{"formula": "HfZrMo2S4Se4", "sg": "C2/m", "xc": "rev-vdW-DF2", "calculated density [g/cc]": 6.037, "average nearest-neighbor distance ⟨d_NN⟩ [angstrom]": 2.539, "cell parameter a [angstrom]": 24.48, "lattice constant b [angstrom]": 3.453, "lattice parameter c [angstrom]": 6.067, "β (conventional cell) [°]": 103.7}
{"formula": "CoTa", "sg": "Pm-3m", "xc": "r2SCAN meta-GGA", "remark": "not the ground state", "calculated density [g/cc]": 13.74, "average nearest-neighbor distance ⟨d_NN⟩ [angstrom]": 2.661, "cell parameter a [angstrom]": 3.072, "mean bond length between the Ta site and its 8 nearest neighbours [angstrom]": 2.661}
{"formula": "barium platinate", "sg": "Cmcm", "xc": "HSE06 hybrid DFT", "calculated density [g/cc]": 9.324, "average nearest-neighbor distance ⟨d_NN⟩ [angstrom]": 2.160, "cell parameter a [angstrom]": 3.242, "lattice constant b [angstrom]": 10.87, "lattice parameter c [angstrom]": 7.693, "mean bond length between the Ba site and its 8 nearest neighbours [angstrom]": 2.686}
{"formula": "CsAsCl6", "sg": "R-3m", "xc": "HSE06 hybrid DFT", "calculated density [g/cc]": 2.690, "average nearest-neighbor distance ⟨d_NN⟩ [angstrom]": 2.456, "cell parameter a [angstrom]": 6.959, "lattice parameter c [angstrom]": 18.57, "mean bond length between the As site and its 6 nearest neighbours [angstrom]": 2.246}
{"formula": "cubic CaTiO3", "sg": "Pm-3m", "xc": "DFT (PBEsol)", "calculated density [g/cc]": 3.973, "average nearest-neighbor distance ⟨d_NN⟩ [angstrom]": 2.081, "cell parameter a [angstrom]": 3.844, "shortest interatomic distance involving Ti [angstrom]": 1.922, "expt.": "a = 3.81 Å (E2_1 (perovskite type)); CaTiO3 (Pnma): density 4.1 g/cm³ (293 K)"}
{"formula": "MgHfNi4", "sg": "F-43m", "case": "-2.4% isotropic strain within the (001) plane", "xc": "r2SCAN meta-GGA", "calculated density [g/cc]": 9.577, "average nearest-neighbor distance ⟨d_NN⟩ [angstrom]": 2.465, "shortest Mg nearest-neighbour distance [angstrom]": 2.750, "longest Mg–X distance (X = first-shell neighbor) [angstrom]": 2.912, "(001) out-of-plane strain [%]": 2.656}
{"formula": "ZrMo3Se2Te6", "sg": "P3m1", "xc": "r2SCAN+rVV10", "calculated density [g/cc]": 7.022, "average nearest-neighbor distance ⟨d_NN⟩ [angstrom]": 2.705, "cell parameter a [angstrom]": 3.578, "lattice parameter c [angstrom]": 27.78, "mean bond length between the Zr site and its 6 nearest neighbours [angstrom]": 2.767}
{"formula": "RuNiPtGa", "sg": "F-43m", "xc": "DFT (PBEsol)", "calculated density [g/cc]": 13.16, "average nearest-neighbor distance ⟨d_NN⟩ [angstrom]": 2.591, "cell parameter a [angstrom]": 5.983, "mean bond length between the Ga site and its 8 nearest neighbours [angstrom]": 2.591}
{"formula": "CGe13Si2", "sg": "P3m1", "xc": "r2SCAN meta-GGA", "calculated density [g/cc]": 4.977, "average nearest-neighbor distance ⟨d_NN⟩ [angstrom]": 2.353, "cell parameter a [angstrom]": 3.900, "lattice parameter c [angstrom]": 25.64, "mean bond length between the C site and its 4 nearest neighbours [angstrom]": 2.244}
{"formula": "Co3CuIn2", "sg": "P3m1", "xc": "DFT (PBEsol)", "calculated density [g/cc]": 9.141, "average nearest-neighbor distance ⟨d_NN⟩ [angstrom]": 2.519, "cell parameter a [angstrom]": 2.834, "lattice parameter c [angstrom]": 12.28, "mean bond length between the Co site and its 12 nearest neighbours [angstrom]": 2.697}
{"formula": "ordered Cd0.8Hg0.2Se0.2Te0.8", "sg": "I4mm", "xc": "r2SCAN meta-GGA", "calculated density [g/cc]": 7.535, "average nearest-neighbor distance ⟨d_NN⟩ [angstrom]": 2.938, "cell parameter a [angstrom]": 4.230, "lattice parameter c [angstrom]": 30.53, "mean bond length between the Cd site and its 6 nearest neighbours [angstrom]": 3.010}
{"formula": "ordered Cd0.75Zn0.25O", "sg": "Cmmm", "xc": "r2SCAN meta-GGA", "calculated density [g/cc]": 7.822, "average nearest-neighbor distance ⟨d_NN⟩ [angstrom]": 2.228, "cell parameter a [angstrom]": 6.552, "lattice constant b [angstrom]": 9.201, "lattice parameter c [angstrom]": 3.286, "mean bond length between the Zn site and its 6 nearest neighbours [angstrom]": 2.225}